DFT results

With r²SCAN, we obtain for the Ti_Hf–Ca_Hf pair in monoclinic hafnium oxide in No. 14 an association energy for (Ca_Hf–Ti_Hf)^{-2} formed from Ca_Hf^{-2} + Ti_Hf^{0} (> 0 is attractive) of 0.30 eV and an association energy for (Ca_Hf–Ti_Hf)^{-3} formed from Ca_Hf^{-2} + Ti_Hf^{-1} (> 0 is attractive) of -0.29 eV.

Calculations on the V_O–V_O pair in hafnium silicate in No. 141 with PBE0 yield an association energy for (V_O–V_O)^{+4} formed from V_O^{+2} + V_O^{+2} (> 0 is attractive) of 0.92 eV, an association energy for (V_O–V_O)^{+2} formed from V_O^{0} + V_O^{+2} (> 0 is attractive) of 0.98 eV, an association energy for (V_O–V_O)^{+1} formed from V_O^{0} + V_O^{+1} (> 0 is attractive) of 1.22 eV, an association energy for (V_O–V_O)^{0} formed from V_O^{0} + V_O^{0} (> 0 is attractive) of 0.17 eV, an association energy for (V_O–V_O)^{-2} formed from V_O^{-2} + V_O^{0} (> 0 is attractive) of 0.62 eV and an association energy for (V_O–V_O)^{-3} formed from V_O^{-2} + V_O^{-1} (> 0 is attractive) of 0.43 eV.